With PBE0-D3(BJ)//ωB97X-D3(BJ), we obtain for the gas-phase dissociative ionization e⁻ + Hf(NH2)2(NMe2)2 → Hf(NH2)(NMe2)2⁺ + NH2 + 2 e⁻ (remark: not checked against measurements) a thermochemical threshold Eth(0 K) of 9.85 eV.